We ran HISS+SOC on the chalcopyrite Ga<sub>0.5</sub>Al<sub>0.5</sub>As(110) surface (10.0 Å film) and found that its calculated band-gap energy is 1.62 eV.
We ran PBEsol on Sc<sub>5</sub>PtNi<sub>4</sub> (space group P4/mmm) and found that its calculated band-gap energy is 0.00 eV.
We ran r2SCAN on BaPd<sub>2</sub>Ga (space group Pmmn) and found that its calculated band-gap energy is 0.00 eV.
When the (010) surface of Ag2TlAsS4 (space group I222) (13.6 Å film) is calculated with HSE06, the calculated band-gap energy is 2.18 eV.
We ran r2SCAN on YScNb<sub>2</sub>O<sub>8</sub> (space group I-4) and found that its calculated band-gap energy is 3.95 eV.
We ran HSE06 on the Ta<sub>5</sub>Mo<sub>4</sub>Ni(110) surface (space group P4/mmm) (4.5 Å film) and found that its calculated band-gap energy is 0.00 eV.
When the CdSn<sub>5</sub>Se<sub>6</sub>(010) surface (space group C2/m) (12.5 Å film) is calculated with HSE06, the calculated band-gap energy is 1.20 eV.
When the Cd<sub>4</sub>HgSTe<sub>4</sub>(11-20) surface (space group R3m) (4.5 Å film) is calculated with HSE06, the calculated band-gap energy is 2.59 eV.